Simulation summary

## RuBa2H6 (Fm-3m, no. 225)
DFT-r2SCAN results
current spin polarization P (maximized over direction): 0.0 %
maximum altermagnetic spin splitting: 0.00 eV
average altermagnetic spin splitting: 0.000 eV

## Ti3Pt2Be (P21/m)
r2SCAN+rVV10 results
E_f: -0.7 eV per atom

## MgBaSi (P4/nmm, no. 129)
DFT-r2SCAN results
E_f: -0.5 eV per atom

## RbRu3O6 (P-1)
r2SCAN+rVV10 results
E_f: -1.3 eV per atom